Calculated properties

| compound | system | method | remark | solute segregation energy from the preferred site in bulk rhodium (negative for binding) [eV] |
|---|---|---|---|---|
| interfacial diffusion of Ir at the Rh(111)/α-Al2O3(0001) coincidence interface with Al termination | periodic interface cell with 3:1 surface cells, 30° between the lattices, Al2O3 strain -2.2% × -2.2% | r²SCAN | this method missed its lab check; an idealized interface; the cell's two interfaces act on each other across the thin layer | -0.05 |